Calculated properties

Task: estimate the DFT-PBEsol result for tetragonal ScAg₈ (I4/mmm).
Answer: volume 17 Å^3/atom